V$_{2}$MoAu, slab model of the (100) surface, thickness ≈ 9 Å, indices referred to the ordered cell; HSE (remark: doubtful: the cells may be in different spin or electronic states, so their differences needn't come from the stated change); N(E) within ~0.2 eV of E$_{F}$ 0.559 states/eV per atom
SrRhZn, (100) film, about 9 Å thick (on the ordered crystal's own axes), with Ru for the outermost Rh; GGA-PBEsol; N(E) within ~0.2 eV of E$_{F}$ 0.740 states/eV per atom; spin polarization around the Fermi energy -5.31 %; largest single-site spin moment (m$_{max}$) 0.437 μ_B